| Formula | Symmetry | observed | Functional | Bulk modulus [GPa] |
|---|---|---|---|---|
| Ta6Au3N2 | No. 12 | - | r2SCAN meta-GGA | 219 |
| Li8PbCd4Sn3Te16 | P-4m2 | - | r²SCAN+rVV10 | 29 |
| NaLa3GeTe3 | I4132 | - | r²SCAN+rVV10 | 45 |
| Ag3NbSe4 | No. 215 | - | r²SCAN+rVV10 | 24 |
| Zr4CN3 | No. 166 | - | r2SCAN meta-GGA | 253 |
| YHf2Au7 | P4/mmm | - | r2SCAN meta-GGA | 146 |
| KNbTe2 | No. 194 | - | r²SCAN+rVV10 | 50 |
| Mg3Hf4Co4Cu3Sb7 | No. 146 | - | r2SCAN meta-GGA | 112 |
| LiVO3·H2O | No. 1 | - | r²SCAN+rVV10 | 65 |
| B2AsP | P3m1 | - | r2SCAN meta-GGA | 155 |
| Cs2Ag | No. 136 | - | r2SCAN meta-GGA | 4 |
| KBaAlMoO6 | No. 216 | - | r2SCAN meta-GGA | 175 |
| metaarsenic acid | No. 1 | - | r²SCAN+D4 | 77 |
| HgCdBe2Te4 | No. 82 | - | r2SCAN meta-GGA | 49 |
| ZrSn(BO3)2 | No. 148 | - | r²SCAN+rVV10 | 118 |
| Li2Ba2AgAsTe2 | No. 194 | - | r²SCAN+rVV10 | 38 |
| ReAg6Al2 | No. 139 | - | DFT (PBEsol) | 130 |
| Y12Hf15N28 | No. 166 | - | DFT (PBEsol) | 224 |
| Ca2Ta6C7 | No. 164 | - | r2SCAN meta-GGA | 173 |
| CaHf2B6 | No. 191 | - | r2SCAN meta-GGA | 200 |
| RbSc19Zr4O4 | No. 187 | - | r2SCAN meta-GGA | 74 |
| Al4Ge3Sb4SiO24 | No. 25 | - | r²SCAN+rVV10 | 244 |
| NaBiTe2 | No. 227 | - | r²SCAN+rVV10 | 34 |
| Hf3NiPt2 | No. 15 | - | r2SCAN meta-GGA | 180 |
| CdSnAs4 | No. 62 | - | r²SCAN+rVV10 | 31 |
| CsAgZrSeS2 | No. 11 | - | r2SCAN meta-GGA | 35 |
| AgMg2InTe4 | P-42m | - | r2SCAN meta-GGA | 39 |
| LiSm2FeO6 | P21/c | - | r²SCAN+U | 124 |
| ZnBeTe2 | No. 122 | - | r2SCAN meta-GGA | 54 |
| germanium dioxide | No. 8 | GeO2 (rutile, P42/mnm): bulk modulus 258 GPa (K' assumed 7) | r2SCAN meta-GGA | 184 |
| GdBi15Te15Se16S | No. 1 | - | r²SCAN+rVV10 | 31 |
| Zr8Nb8SnSb7 | No. 99 | - | r2SCAN meta-GGA | 134 |